Calculated properties

- WGe$_2$ (P6$_2$22), (11-20) facet: r2SCAN meta-GGA surface energy 1.15 J/m²
- Pd13B2 (P-1), (010) surface: RPBE surface energy 1.24 J/m²
- Ba$_2$Ru$_7$O$_{18}$ (P-1), (010) facet: r2SCAN meta-GGA surface energy 1.03 J/m²
- Ba$_4$VN$_4$ (P-1), (100) facet: r2SCAN+rVV10 surface energy 0.57 J/m²
- LaNi$_2$GeSb (P4/nmm), (201) facet, nonmagnetic calculation: r2SCAN meta-GGA surface energy 1.25 J/m²
- Zr$_4$CuSi (P4/mcc), (112) facet: r2SCAN meta-GGA surface energy 1.87 J/m²
- MgHf$_3$ (Pm-3m), (110) facet: r2SCAN meta-GGA surface energy 1.94 J/m²
- tetragonal Sm-Co-Sn compound SmCo4Sn6(310) slab (I-42m): r2SCAN+rVV10 surface energy 1.25 J/m²